At the rev-vdW-DF2//r²SCAN+rVV10 level, the reaction [C5H7O2]* + HfCp2Me2 → Me* + [C5H7O2]Hf(C5H5)2Me* (HfCp2Me2 = bis(cyclopentadienyl)dimethylhafnium) at a full inhibitor layer of acetylacetone (enol) (bound by Hacac + OH* → C5H7O2* + H2O; 3.3 per nm²) on amorphous HfO$_{2}$ with 6.7 OH per 100 Å² of surface (1.19 nm² supercell) (remark: not checked against measurements; a higher saddle may lie on the way; an unconfirmed saddle; one patch of a glass that a learned potential made) shows a transition-state energy relative to the separated reactants of 1.27 eV and an activation energy E$_{a}$ referenced to the adsorbed state of 1.83 eV. At the HSE06 (relaxed in HSE06) level, oxygen interstitial (O_i) in amorphous In-Zn oxide with In:Zn = 1:1 (at a site where it rests at charge 0 as a peroxide ion, with O bonded to Zn at 2.01 Å, Zn at 2.09 Å, In at 2.22 Å, and O bonded to In at 2.15 Å, In at 2.46 Å) (remark: a learned potential made the glass; not checked against measurements, and a related check on crystals missed; one site in one model) shows a (1-/0) level's depth below the conduction band minimum of 0.35 eV, a (2-/1-) level's depth below the conduction band minimum of 1.29 eV, a (2-/0) level relative to the valence band maximum of 1.23 eV, a (1-/0) level relative to the valence band maximum of 1.70 eV and a (2-/1-) level relative to the valence band maximum of 0.75 eV. According to r²SCAN + transition-state theory, interstitial H in amorphous In-Ga-Zn oxide (In:Ga:Zn = 4:2:3) (168-atom sample no. 2) (remark: a learned potential made the glass; the activation energy is too high, to judge by measurements) has a base-10 logarithm of the defect diffusivity in cm²/s at 100 °C in the +1 charge state of -20.5, a base-10 logarithm of the defect diffusivity in cm²/s at 200 °C in the +1 charge state of -16.3, a base-10 logarithm of the defect diffusivity in cm²/s at 300 °C in the +1 charge state of -13.6 and a base-10 logarithm of the defect diffusivity in cm²/s at 400 °C in the +1 charge state of -11.7. According to PBEsol (partly with r²SCAN force constants) + T-matrix and Boltzmann transport, the P$_\text{Ga}$ defect in ZnInGaO$_{4}$ (space group R3m, no. 160) (ordered structure, charge state +2, phonon-carrier scattering neglected, directionally averaged) (remark: the same calculation in r2SCAN missed its lab check on dopants that give free carriers; the defect's scattering is probably a little low; the real, disordered material conducts heat much less well) has a phononic thermal conductivity at 300 K with 1 × 10¹⁷ defects per cubic centimeter of 23.2 W/m-K, a phonon heat conductivity for 1 × 10¹⁸ defects per cubic centimetre at 300 K of 23.2 W/m-K, a 300 K lattice thermal conductivity at a defect density of 1E19 cm-3 of 22.8 W/m-K, a 300 K lattice thermal conductivity at a defect density of 1E20 cm-3 of 20.1 W/m-K and a k$_{L}$ (300 K, defect conc. 1e21 cm⁻³) of 12.7 W/m-K. At the HSE06 hybrid DFT level, In-doped puckered GeS monolayer, In on the Ge sublattice, free-standing (remark: a lower bound, as the guest's own compounds aren't counted; not checked against measurements) shows a neutral defect formation energy under Ge-rich conditions, with μ_In referenced to solid In of 0.19 eV and a neutral defect formation energy under S-rich conditions, with μ_In referenced to solid In of -0.25 eV. At the r2SCAN meta-GGA level, an In atom (bonded to 7 O; to 6 O without the defect; 2.79 Å from the defect) at interstitial H (charge -1; as a hydroxyl; nearest metals In at 2.4 Å, In at 2.5 Å, In at 2.6 Å, In at 2.8 Å and In at 3.1 Å) in In$_{2}$O$_{3}$ in the amorphous state (remark: not checked against measurements; a learned potential made the glass; the structure isn't a minimum in HSE06; metals trap two of the electrons, and in HSE06 such forms are almost never as stable as charge +1; includes a lasting rearrangement of the glass; without the cell's charged background, about 0.2 eV higher per unit of positive charge; with the core hole its sign may differ) shows an In 1s binding energy shift without final-state effects, relative to the In average in the defect-free film of 0.54 eV and an initial-state ΔBE(In 1s) vs. the same atom without the defect of 0.20 eV. At the r²SCAN+rVV10 level, the reaction GeH4(g) + H* → GeH3* + H2(g) (exchange with a surface group; the molecule's H atom bonds to the surface group's H atom, and the rest of the molecule stays on the surface) at a surface N adatom on H-covered GaN(0001)-2×2 with N adatoms (1.05 nm² cell) (remark: not checked against measurements) shows a binding energy before reaction (negative if bound) of -0.29 eV, an overall reaction energy, from separated reactants to separated products of 0.05 eV, a reaction energy to the adsorbed product state, referenced to the separated reactants, before desorption of -0.03 eV and a desorption energy of the gaseous product of 0.08 eV. According to PBE0-D3(BJ), the gas-phase reaction Ta(NtBu)(NEt2)3 + H2O → Ta(NtBu)(NEt2)2(OH) + HNEt2 (remark: not checked against measurements; the reactants first form a complex; the barrier from the reactants' complex may be much higher) has a single-step enthalpy barrier at 298 K from separated reactants of -10.4 kJ mol⁻¹ and a ΔS^‡ of the elementary step at 298 K and 1 bar, vs. separated reactants of -175 J/(mol K). At the LAK on r²SCAN geometries level, a Ga atom (bonded to 4 O and 1 H; to 5 O without the defect; 1.64 Å from the defect) at an O vacancy holding one H (charge -1; as H on metal; the missing O was bonded to 3 Ga; nearest metals Ga at 1.6 Å, Ga at 1.9 Å, Ga at 2.4 Å, Ga at 3.2 Å and Ga at 3.5 Å) in Ga$_{2}$O$_{3}$ in the amorphous state (remark: such values missed their lab check; a learned potential made the glass; metals trap two of the electrons, and in HSE06 such forms are almost never as stable as charge +1) shows a ⁷¹Ga quadrupole coupling constant (C_Q) of 16.2 MHz. At the LAK on r²SCAN geometries level, a Ga atom (bonded to 5 O; 3.56 Å from the defect) at interstitial H (charge +1; as a hydroxyl; nearest metals Zn at 2.5 Å, In at 2.6 Å, In at 2.7 Å, In at 2.9 Å and In at 3.2 Å) in amorphous indium gallium zinc oxide with an atomic ratio of In:Ga:Zn = 2:1:1 (remark: such values missed their lab check; a learned potential made the glass) shows a ⁷¹Ga quadrupole coupling constant (C_Q) of 13.0 MHz. According to PBEsol on rescaled r²SCAN geometries (VASP), C_Si at the (4,1) SF on (0001) in SiC (space group P6$_{3}$mc, no. 186) (4H, Zhdanov sequence towards the Si face, q = 0) (remark: not checked against measurements) has a segregation energy at the site closest to the fault plane (relative to the bulk cubic site, negative if bound) of 0.022 eV and a segregation energy at the most favorable site near the fault (relative to the bulk cubic site, negative if bound) of -0.012 eV. According to ωB97X-V, the transition state of the gas-phase reaction WCl5 + SiH3NHSiH3 → W(N(SiH3)2)Cl4 + HCl (doublet path; second reactant: a molecular model of an imide bridge; surface modeled: silicon nitride) has a length of the developing hydrogen–chlorine bond of 1.44 Å and a Mayer bond order of the incipient H···Cl bond of 0.66. At the RPBE//rev-vdW-DF2 level, TiCl2 adsorbed on Si-terminated C54-TiSi2(111) (remark: the same calculation in rev-vdW-DF2 missed its lab check; some starts fell apart, so it may be short-lived) shows an E$_{form}$ (ref. Ti(s), HCl(g), H$_{2}$(g)) of -2.88 eV. According to r2SCAN meta-GGA, an O atom (bonded to 3 Zn; to 4 Zn without the defect; 2.60 Å from the defect) at interstitial H (charge +1; as a hydroxyl; nearest metals Zn at 2.3 Å, Zn at 2.4 Å, Zn at 2.4 Å, Zn at 2.5 Å and Zn at 2.9 Å) in amorphous In-Zn oxide (In:Zn = 1:5) (remark: not checked against measurements; a learned potential made the glass; includes a lasting rearrangement of the glass; without the cell's charged background, about 0.2 eV higher per unit of positive charge; with the core hole its sign may differ) has an O 1s binding energy shift without final-state effects, relative to the O average in the defect-free film of -0.51 eV and an initial-state ΔBE(O 1s) vs. the same atom without the defect of -0.62 eV. At the B3LYP-D4/C-PCM level, the fourth transition state in the aqueous cleavage of the Si-Si bond of Si(OH)3-SiH3 (a cluster model of silicon) by water (2 further explicit waters, in pure water, associative path; at this point: H transfer) shows a r(Si–Si_leaving) of 4.120 Å and an abs(ν$_{imag}$) of 849 cm^-1. At the PBEsol ΔSCF on HSE06 geometries level, an O atom (bonded to 3 Zr at 2.05 to 2.10 Å; 5.9 Å into the monoclinic ZrO2 from the interface) in a stack of monoclinic ZrO2(001) on amorphous SiO2 (remark: atoms' shifts narrowly missed their lab check; one small model of the interface) shows an O 1s core-level shift relative to the mean binding energy inside the monoclinic ZrO$_{2}$ of -0.07 eV, an initial-state part of the O 1s shift (relative to the mean line inside the monoclinic ZrO2) of -0.08 eV and a final-state (screening) part of the O 1s shift (relative to the mean line inside the monoclinic ZrO2) of 0.01 eV.